The (100) surface of Cs2UO4 [I4/mmm] (8.7 Å film) was studied in HSE06, where its electron affinity equals 1.03 eV.
Within LDA (VWN), Rh6CoNiAl8 [I4/mmm] is found to have a density of electronic states g(E) within roughly 0.4 eV on either side of the Fermi level of 0.382 states/eV per atom.
Antimony on the phosphorus site (SbP) (site 4 of 4) in In7P4As3 [P1] (substituted fraction x = 1/8) was studied in HSE06, where its theoretical widest DOS gap near the Fermi level EF equals 0.774 eV and its theoretical HOMO-LUMO energy gap ΔEHL equals 0.774 eV.
Within PBEsol, In2GaAs2Sb(100) [I-4m2] (10.7 Å thick) is found to have an electron affinity of 4.19 eV.
Within r²SCAN, Cd substituting for Mo in Mo [Im-3m] (1 in 32) (remark: doubtful) is found to have a ΔE_sub of 1.55 eV.
Within MS-PBEl, intermetallic Fe2Ni3Al3 [Amm2] is found to have a magnetic moment of 0.61 Bohr magnetons per atom.
Bismuth on the platinum site (BiPt) in PtTe2 (platinum ditelluride) [P-3m1] (substituted fraction x = 1/9) was studied in HSE06 (remark: doubtful), where its density of electronic states g(E) within roughly 0.4 eV on either side of the Fermi level equals 0.304 states/eV per atom.
In the lab, BaWO4 (I41/a) shows a formation enthalpy of -407.7 kcal/mol (298 K). BaWO4 [P21/m] was studied in SOGGA (remark: doubtful: it includes the strain energy of another functional's geometry), where its formation energy equals -2.58 eV per atom.
Within HSE06, the (110) surface of Mg3Au2Zn2 [Cmmm] (11.9 Å film) is found to have a workfunction of 4.28 eV.
Within v2-sregTM, the strontium iridium silicide Sr2Ir2Si [C2/c] is found to have a density of electronic states g(E) within roughly 0.2 eV on either side of the Fermi level of 0.358 states/eV per atom.
Within AM05, HfZr2TaN4 [P3m1] is found to have a density of electronic states g(E) within roughly 0.4 eV on either side of the Fermi level of 0.333 states/eV per atom.
Within r²SCAN, a neutral copper monovacancy (VCu) in intermetallic Nb6NiCu [I4/mmm] (calculated in a cell of 32 atoms) is found to have a density of electronic states g(E) within roughly 0.4 eV on either side of the Fermi level of 0.946 states/eV per atom.
CuV2O6 (copper(II) metavanadate) [P-1] was studied in HISS, where its theoretical E_gap equals 4.09 eV.
Within HSE06, Zn substituting for In (next to 3 P and 1 Sb) in In2GaP2Sb [Cm] (1 in 12) is found to have a theoretical widest DOS gap near the Fermi level EF of 0.446 eV and a theoretical HOMO-LUMO energy gap ΔEHL of 0.000 eV.
In the lab, Y2O3 (Ia-3) shows a formation enthalpy of -1905.3 kJ/mol (298 K). monoclinic yttrium(III) oxide was studied in PBEsol, where its formation energy equals -3.67 eV per atom.
Within PBEsol, Cs2SiH2F4(010) [C2/m] (5.9 Å thick) is found to have an E_vac − E_VBM of 5.37 eV.
Hafnium on the scandium site (HfSc) in intermetallic CaScSn6 [P4/mmm] (substituted fraction x = 1/4) was studied in PBEsol, where its density of electronic states g(E) within roughly 0.4 eV on either side of the Fermi level equals 0.479 states/eV per atom.
Bi substituting for Cd in CdGe2O5 [P-1] (1 in 4) was studied in SevenNet-l3i5 (machine-learned potential), where its ΔE_sub equals 0.33 eV.
Germanium on the niobium site (GeNb) in wolframite-type indium orthoniobate (substituted fraction x = 1/4) was studied in OFR2, where its total spin magnetic moment of the cell equals 1 Bohr magnetons and its maximum local spin moment equals 0.286 Bohr magnetons.
Within AM05, body-centered cubic niobium metal is found to have a density of electronic states g(E) within roughly 0.4 eV on either side of the Fermi level of 1.472 states/eV per atom.
In5GaAsPSb4 [Cm] was studied in M06-SX (remark: doubtful: it includes the strain energy of another functional's geometry), where its In5GaAs2Sb4–In5GaP2Sb4 mixing energy (Cm endmembers as reference) equals -0.055 meV per atom.
Sulfur on the nitrogen site (SN) (next to 6 Ta) in Ta2Nb4C3N3 [P-3m1] (substituted fraction x = 1/12) was studied in mBEEF, where its density of electronic states g(E) within roughly 0.4 eV on either side of the Fermi level equals 0.310 states/eV per atom.
the magnesium ruthenium cobalt antimonide Mg2RuCoSb2 [C2/c] was studied in PBEsol, where its density of electronic states g(E) within roughly 0.4 eV on either side of the Fermi level equals 0.587 states/eV per atom, its DOS spin polarization near EF equals -0.50 % and its maximum local spin moment equals 0.479 Bohr magnetons.
A neutral gallium-on-indium antisite (GaIn) in famatinite-type InGa3N4 (calculated in a cell of 32 atoms) was studied in r²SCAN, where its average outward breathing displacement of the defect's nearest neighbours equals -0.145 Å and its maximum host-atom displacement Δr_max equals 0.147 Å.